Calculated properties

An O atom (bonded to 2 In and 1 Zn; 3.28 Å from the defect) at an O vacancy (charge 0; the missing O was bonded to 2 In and 1 Ga; nearest metals Ga at 1.4 Å, In at 1.7 Å, In at 2.3 Å, Ga at 3.3 Å and Zn at 3.8 Å) in low-density a-InGaZnO4 (ρ = 4.75 g/cm³) was studied in LAK on r2SCAN geometries (remark: such values missed their lab check; a learned potential made the glass), where its oxygen-17 quadrupolar coupling C_Q equals 5.15 MHz.
Within HSE06 on r2SCAN geometries, an O atom (bonded to 3 In and 1 Zn; to 3 In and 2 Zn without the defect; 3.08 Å from the defect) at an O vacancy holding two H (charge 0; as two H on metals; the missing O was bonded to 1 In and 3 Zn; nearest metals Zn at 1.9 Å, Zn at 2.1 Å, Zn at 2.3 Å, In at 2.6 Å and Zn at 3.1 Å) in amorphous phase of In-Ga-Zn-O with 1:1:4 cation stoichiometry (remark: such values missed their lab check; a learned potential made the glass) is found to have an oxygen-17 quadrupolar coupling C_Q of -0.77 MHz.